Simulation summary

O vacancy in the vicinity of the a-InGaZnO$_4$/a-SiO$_2$ interface (model no. 2), a-InGaZnO$_4$ side of interface 1, d = 2.3 Å; DFT-r2SCAN (remark: one site in one model; one charge is only metastable; the glass itself may hold the carrier; the defect moves or rebonds away from this site; includes a wider rearrangement of the stack; an unsure charge correction; a lower structure may be missing; the same calculation in HSE06 missed its lab check); thermodynamic transition level ε(+2/0) relative to the valence band maximum of amorphous InGaZnO$_4$: 2.34 eV
O vacancy with added H near the amorphous Al$_2$O$_3$/amorphous InGaZnO$_4$ interface, a-InGaZnO$_4$ side of interface 2, d = 6.6 Å; DFT-HSE06 (remark: one site in one model; one charge is only metastable; the glass itself may hold the carrier; the passivant doesn't stay bonded at the defect; includes a wider rearrangement of the stack; this method missed its lab check); thermodynamic transition level ε(+3/+2) relative to the valence band maximum of amorphous InGaZnO$_4$: 3.59 eV